- isolated slab with 6 metal-atom layers built from bulk P42/nmc HfO₂ in the (110) orientation, Miller indices referred to a 3.6 × 3.6 × 5.2 Å cell, 1×2 surface cell, clean surfaces, symmetry-constrained: one-shot HSE06 on r2SCAN+rVV10 orbitals and geometries (remark: not checked against measurements; keeps its phase only while its symmetry is held) surface energy (mean of both faces) 1.76 J/m2, energy relative to the bulk monoclinic (P21/c) phase 632.4 meV per cation
- a free-standing (-111) film of 8 cation layers cut from monoclinic (P21/c) ZrO2, bare: one-shot HSE06 on r2SCAN+rVV10 orbitals and geometries (remark: not checked against measurements) surface energy (mean of both faces) 1.04 J/m2, energy relative to the bulk monoclinic (P21/c) phase 180.3 meV per cation
- unsupported 6-cation-layer (100) slab cleaved from ferroelectric o-Hf₀.₅Zr₀.₅O₂ (Pca21), polarization along the c axis, alternating Hf/Zr layers, bare surfaces: r2SCAN on r2SCAN+rVV10 geometries (remark: not checked against measurements) surface energy (mean of both faces) 1.60 J/m2, energy relative to the bulk monoclinic (P21/c) phase 479.6 meV per cation, energy of the crystal that it was cut from relative to the bulk monoclinic (P21/c) phase 54.6 meV per cation, vacuum level at the polarization's positive face minus that at its negative face -0.20 eV